Computed values

[r2SCAN+rVV10 with HSE06 band edges] orthorhombic calcium sulfate (010)/hexagonal cadmium sulfide (112̄0): VBM of CaSO₄ relative to CdS = -2.26 eV, CBM of CaSO₄ relative to CdS = 3.76 eV
[r2SCAN+rVV10 with HSE06 band edges] trigonal beryllium fluoride (101̄0)/rhombohedral IGZO(112̄0): VBM of BeF₂ relative to InGaZnO₄ = -3.73 eV, CBM of BeF₂ relative to InGaZnO₄ = 4.35 eV